r2SCAN+rVV10 predicts that C10H14Cl6N4Sn [P-1] has a mean Bader basin volume (Sn) of 12.5 Å³, a mean Bader basin volume (C) of 9.9 Å³, a mean Bader basin volume (N) of 14.4 Å³, a mean Bader basin volume (H) of 4.9 Å³ and a mean Bader basin volume (Cl) of 31.7 Å³. r²SCAN gives SrNi4As3 [P4/mmm] a mean Bader basin volume (Sr) of 18.8 Å³, a mean Bader basin volume (Ni) of 12.7 Å³ and a mean Bader basin volume (As) of 21.1 Å³. r2SCAN+U predicts that LaMnTeO6 [C2/c] has a mean Bader basin volume (La) of 19.3 Å³, a mean Bader basin volume (Mn) of 7.9 Å³, a mean Bader basin volume (Te) of 8.5 Å³ and a mean Bader basin volume (O) of 14.5 Å³. r²SCAN gives VIr5Al4 [P4/mmm] a mean Bader basin volume (V) of 9.5 Å³, a mean Bader basin volume (Ir) of 21.9 Å³ and a mean Bader basin volume (Al) of 4.0 Å³.